DFT results

In2O3 (Ia-3) doped on In sites at an atomic ratio Ce/(Ce + In) = 6.25% (1.9×10²¹ cm⁻³), ordered neutral dopants, site CN = 6 (O neighbors), undoped-host lattice (r2SCAN), site sym. 2, w/o SOC; LAK on r2SCAN geometries (remark: not checked against measurements; another form is close in energy, and other methods may prefer it; dopant states pin the Fermi level, so the carrier count is an estimate); band velocity relative to the undoped band's (corrected for the array's band folding, conduction band, at the level that 0.5 electrons per dopant would reach) 0.95; spectral weight kept by the unfolded band (conduction band, at the level that 0.5 electrons per dopant would reach) 86 %; share of the band on Ce (conduction band, at the level that 0.5 electrons per dopant would reach) 5.8 %; share of the band on the replaced atom before doping (conduction band, at the level that 0.5 electrons per dopant would reach) 3.5 %
α-Ga2O3:Ge (R-3c) with Ge_Ga on 3.12% of Ga sites, 1.3×10²¹ cm⁻³, periodically repeated neutral dopants, lattice constants fixed at the undoped r2SCAN values, no SOC; TASK on r2SCAN geometries (remark: not checked against measurements); ratio of doped to pristine band group velocity at the Fermi level, with supercell folding corrected for 0.99; spectral weight of the unfolded band at the Fermi surface 93 %; projection of the band onto Ge atoms at the Fermi surface 7.0 %; pre-doping band weight on the replaced atom at EF 1.7 %
α-Ga2O3:Mo (R-3c) with 1.56% of Ga replaced by Mo (6.5 × 10^20 cm^-3), periodically repeated neutral dopants, lattice constants fixed at the undoped r2SCAN values, no SOC; TASK on r2SCAN geometries (remark: not checked against measurements); folding-corrected conduction band slope dE/dk relative to the undoped band's, at the energy one electron per dopant would fill up to 0.99; spectral weight of the unfolded conduction band at the level corresponding to one electron per dopant 98 %; Mo character of the conduction band at the Fermi level corresponding to one electron per dopant 0.3 %; contribution of the replaced host atom to the conduction band before doping, at the Fermi level for one electron per dopant 0.9 %
CdTe:P (F-43m, N_P = 9.0×10²⁰ cm⁻³, 6.25% of Te sites), periodic impurity array (q = 0), undoped r2SCAN+rVV10 latt. params., w/o SOC; HSE06 on r2SCAN geometries (remark: not checked against measurements); ratio of doped to pristine band group velocity at the Fermi level, with supercell folding corrected for 1; spectral weight of the unfolded band at the Fermi surface 91 %; projection of the band onto P atoms at the Fermi surface 7.9 %; pre-doping band weight on the replaced atom at EF 5.3 %
hafnium-doped GeO2 in the rutile (P42/mnm) structure (Hf on 4.17% of Ge sites, 1.5×10²¹ Hf atoms per cm³), periodically repeated neutral dopants, lattice constants fixed at the undoped r2SCAN values, no SOC; TASK on r2SCAN geometries (remark: not checked against measurements); folding-corrected conduction band slope dE/dk relative to the undoped band's, at the energy one electron per dopant would fill up to 0.94; spectral weight of the unfolded conduction band at the level corresponding to one electron per dopant 94 %; Hf character of the conduction band at the Fermi level corresponding to one electron per dopant 0.8 %; contribution of the replaced host atom to the conduction band before doping, at the Fermi level for one electron per dopant 2.4 %
2H-phase WSe2 (P63/mmc) with 2.08% O-for-Se substitution (dopant concentration 6.7×10²⁰ cm⁻³), layered crystal in bulk form, neutral dopant superlattice, r2SCAN+rVV10 cell parameters of the undoped host, SOC excluded; LAK on r2SCAN+rVV10 geometries (remark: not checked against measurements); folding-corrected conduction band slope dE/dk relative to the undoped band's, at the energy one electron per dopant would fill up to 0.96; spectral weight of the unfolded conduction band at the level corresponding to one electron per dopant 92 %; O character of the conduction band at the Fermi level corresponding to one electron per dopant 0.2 %; contribution of the replaced host atom to the conduction band before doping, at the Fermi level for one electron per dopant 0.5 %
AlAs:Si (F-43m, N_Si = 3.4×10²⁰ cm⁻³, 1.56% of As sites), periodically repeated neutral dopants, lattice constants fixed at the undoped r2SCAN values, no SOC; r2SCAN (remark: not checked against measurements; its carriers are neither clearly free nor bound); normalised unfolded VB group velocity vs. the undoped VB, at the one-hole-per-dopant Fermi level 0.85; unfolded valence-band spectral weight retained at the filling level for one hole per dopant atom 66 %; percentage of valence-band character on Si at the hole Fermi level for one hole per dopant 10 %; pre-doping valence-band weight on the substituted host atom at the energy reached by one hole per dopant 1.3 %
Ia-3 In2O3 with 4.8×10²⁰ Nb atoms/cm³ occupying 1.56% of the In positions, ordered neutral dopants, site CN = 6 (O neighbors), undoped-host lattice (r2SCAN), site sym. 2, w/o SOC; LAK on r2SCAN geometries (remark: not checked against measurements); ratio of doped to pristine band group velocity at the Fermi level, with supercell folding corrected for 0.98; spectral weight of the unfolded band at the Fermi surface 97 %; projection of the band onto Nb atoms at the Fermi surface 0.8 %; pre-doping band weight on the replaced atom at EF 0.9 %